Simulation summary

[DFT (r2SCAN)] Ba-Ir-Zn-Sn compound Ba2IrZn3Sn4 [No. 115]: mean Bader basin volume (Ba) = 27.0 Å³, mean Bader basin volume (Ir) = 27.4 Å³, mean Bader basin volume (Zn) = 19.3 Å³, mean Bader basin volume (Sn) = 27.8 Å³
[DFT (r2SCAN)] Li3PdGa3O8 [R-3m]: nearest neighbours (Pd–O) = 1.99 Å, nearest neighbours (Ga–O) = 2.00 Å, nearest neighbours (Li–O) = 2.16 Å
[DFT (r2SCAN)] Sc6MnAs2 [P-62m]: shear modulus = 49.5 GPa, Young's modulus = 122 GPa, Poisson ratio = 0.23, density = 4.27 g/cm³, hydrostatic bulk modulus = 73.9 GPa, universal anisotropy index = 0.36
[r2SCAN shifted to the HSE06 gap] strontium palladium phosphide (SrPdP6) [No. 12]: refractive index at 589 nm (at 19° from a) = 2.66, refractive index at 589 nm (at 13° from c) = 3.31, refractive index at 589 nm (along b) = 3.61